When SnGeSi6 (P3m1) is calculated with HSE, the calculated widest gap near the Fermi level is 0.438 eV and the calculated gap between filled and empty levels is 0.438 eV.
We ran r²SCAN on a neutral gallium antisite on the tin site in tetragonal Cu1 Ga1 Se4 Sn1 (I-4, #82) (supercell of 35 atoms) and found that its calculated widest gap near the Fermi level is 0.909 eV and its calculated gap between filled and empty levels is 0.000 eV. Experiment gives undoped Cu1 Ga1 Se4 Sn1 (tetragonal) a band gap of 1.42 eV.
We ran r²SCAN on a neutral C vacancy (site 1 of 3) in Sn2Si4C5Ge (P2) (24-atom cell) and found that its calculated widest gap near the Fermi level is 0.477 eV and its calculated gap between filled and empty levels is 0.477 eV.
When wurtzite-stannite Cu2CdGeS4 is calculated with vdW-DF3-opt1, the calculated widest gap near the Fermi level is 0.361 eV and the calculated gap between filled and empty levels is 0.361 eV. In the lab, it shows a band gap of 2.05 eV (orthorhombic).
We ran DD-RSH-CAM on Se substituting for S (site 3 of 6) in MgCd2Zn3S6 (P3m1) (1 in 24) and found that its calculated widest gap near the Fermi level is 2.953 eV and its calculated gap between filled and empty levels is 2.953 eV.
We ran optB88-vdW on monoclinic Mg2 Pb2 S5 Sn1 (C2/m, #12) and found that its calculated widest gap near the Fermi level is 0.205 eV and its calculated gap between filled and empty levels is 0.205 eV.
When a neutral vacant scandium site in trigonal Al3 N6 Sc2 Y1 (P-3m1, #164) (supercell of 48 atoms) is calculated with HSE (remark: doubtful: the moment doesn't fit the electron count, so bands are partly filled on this k-mesh), the calculated widest gap near the Fermi level is 0.527 eV, the calculated gap between filled and empty levels is 0.000 eV, the net spin moment of the cell is 2.5 μB and the largest spin moment on one atom is 0.393 μB.
We ran HSE06+D3 on SrHI (P4/nmm) and found that its calculated widest gap near the Fermi level is 4.342 eV and its calculated gap between filled and empty levels is 4.342 eV.